pristine Co(0001), surface Co atom (bonded to H and 9 Co; level with the adsorbate-free surface's top heavy atom; one of 6 alike) beside reacted AsH3 (split into As (on Co) and 3 × H (on Co)), coverage = 1.19/nm2
functional: r2SCAN on r2SCAN+rVV10 geometries
remark: other products may be lower
Bader charge of Co (ground state): 0.07 e
Bader charge of Co (with the core hole, counting its charge): -0.05 e
local spin moment of Co (ground state): 1.82 μB
local spin moment of Co (with the core hole): 0.46 μB
range of the initial-state Co 2p3/2 shifts over the like atoms (highest less lowest): 0.07 eV